Calculated properties

crystal	method	remark	E_a for step descent by hopping (initial state at the upper step edge) [eV]	additional step-edge barrier for hopping down, taken as descent saddle energy minus terrace saddle energy [eV]
single Sb adatom at a close-packed step on vicinal V(110)	RPBE	the same calculation in r2SCAN+rVV10 missed its lab check on barriers; the program warned about an electronic state	1.030	0.896